First-principles data

Crystal	Symmetry	System	Method	Isomer shift (IS) at the Sn site relative to CaSnO$_{3}$ or SnO$_{2}$ [mm/s]	ΔE$_{Q}$(Sn) [mm/s]	V$_{zz}$(Sn) [×10²¹ V/m²]	Asymmetry parameter of the electric field gradient at Sn
SnLaSb$_{3}$	Pbcm	tin-119 Mössbauer spectra	r2SCAN+rVV10	3.18	0.57	-6.38	0.72